First-principles data

compound	case	theory	remark	adsorption energy for molecular (undissociated) adsorption, negative if favorable [eV]
a-Al2O3 with a surface OH coverage of 7.2 per nm²	bis(acetylacetonato)dioxomolybdenum adsorbed on a full inhibitor layer of acetylacetone (enol) (bound by Hacac + OH* → C5H7O2* + H2O; 3.6 per nm²), less one molecule per cell,, 1.11 nm² cell	r2SCAN+rVV10	not checked against measurements; crowded by its periodic images; one patch of a glass that a learned potential made; the slab has a lower form	-1.10
OH-terminated wz-CoO(0001), 5.7 bridge-bonded OH per nm², a model for cobalt's native oxide	tricarbonyl(trimethylenemethane)ruthenium adsorbed on a full inhibitor layer of 3-hexyne (bound by hexyne + H* → C6H11*; 2.8 per nm²), 1.40 nm² cell	HSE06-D3(BJ)//r2SCAN+rVV10	not checked against measurements	-0.37
Cu (111), bare	HfCl4 adsorbed on a full inhibitor layer of 1,2-ethanedithiol (bound by ethanedithiol → C2H5S2* + ½ H2; 6.1 per nm²), less one molecule per cell,, 1.48 nm² cell	optB88-vdW//r2SCAN+rVV10	not checked against measurements; the reference layer relaxed to a lower form	-1.27
W (110), bare	bis(acetylacetonato)dioxomolybdenum adsorbed on a full inhibitor layer of butanethiol (bound by BuSH → C4H9S* + ½ H2; 6.1 per nm²), 1.48 nm² cell	r2SCAN+rVV10	not checked against measurements	-0.70